| Crystal | Symmetry | Case | Functional | Remark | Result |
|---|---|---|---|---|---|
| diffusion of the pair of substitutional S and a vacancy on Al sites in bulk Al3Sc | - | - | RPBE | the same calculation in r2SCAN missed its lab check | migration barrier 1.23 eV |
| Ti₂AlN | P6₃/mmc | vacancy-assisted iron migration, on Al's site, paired with a vacancy of Al | PBEsol on r2SCAN geometries | not checked against measurements; activation energies built on it missed their lab check | migration barrier (within the (001) plane) 0.82 eV; top of the highest hop in which the guest moves (above the lowest guest-vacancy pair) 0.70 eV |
| molybdenum mononitride | Pnma | vacancy-assisted hafnium migration, on Mo's site, paired with a vacancy of Mo, axes b < c < a | optB86b-vdW on r2SCAN geometries | not checked against measurements; the perfect host can distort, which makes this less sure; a structure wasn't relaxed in its final electronic state; activation energies built on it missed their lab check | migration barrier (along [010]) 3.18 eV; upper bound on the migration barrier (within the (100) plane) 3.36 eV; upper bound on the migration barrier (in all three dimensions) 3.38 eV; top of the highest hop in which the guest moves (above the lowest guest-vacancy pair) 2.87 eV |
| iridium monosilicide | Pnma | vacancy-assisted tantalum migration, on Ir's site, paired with a vacancy of Ir, axes b < a < c | r²SCAN | not checked against measurements; an upper bound; activation energies built on it missed their lab check | migration barrier (along [010]) 3.31 eV; upper bound on the migration barrier (within the (100) plane) 3.55 eV; upper bound on the migration barrier (in all three dimensions) 3.66 eV; top of the highest hop in which the guest moves (above the lowest guest-vacancy pair) 3.02 eV |
| boron nitride | F-43m | hafnium diffusing interstitially, path: the lowest for long-range travel, charge +4 | r²SCAN | not checked against measurements | migration barrier 4.26 eV; migration volume (positive if pressure raises the barrier) 3.8 Å³; slope of the migration barrier with tensile biaxial strain in the (001) plane (minimum over orientations) -264 meV/%; slope of the migration barrier with tensile biaxial strain in the (001) plane (maximum over orientations) -67 meV/%; slope of the migration barrier with tensile strain under uniaxial stress along [110] (minimum over orientations) -306 meV/%; slope of the migration barrier with tensile strain under uniaxial stress along [110] (maximum over orientations) 92 meV/% |
| Ta₂AlC | P6₃/mmc | vacancy-assisted beryllium migration, on Al's site, paired with a vacancy of Al | optB86b-vdW on r2SCAN geometries | not checked against measurements; activation energies built on it missed their lab check | migration barrier (within the (001) plane) 0.68 eV; top of the highest hop in which the guest moves (above the lowest guest-vacancy pair) 0.59 eV |
| NbC | Fm-3m | Ni migration by the vacancy mechanism, on Nb's site, paired with a vacancy of Nb | r²SCAN | not checked against measurements; a lower path may be missing; activation energies built on it missed their lab check | migration barrier (in all three dimensions) 3.72 eV; top of the highest hop in which the guest moves (above the lowest guest-vacancy pair) 0.67 eV |
| palladium silicide | P-62m | vacancy-assisted gold migration, on Pd's site, paired with a vacancy of Pd | RPBE on r2SCAN geometries | not checked against measurements; activation energies built on it missed their lab check | migration barrier (along [001]) 0.96 eV; upper bound on the migration barrier (in all three dimensions) 1.00 eV; top of the highest hop in which the guest moves (above the lowest guest-vacancy pair) 0.68 eV |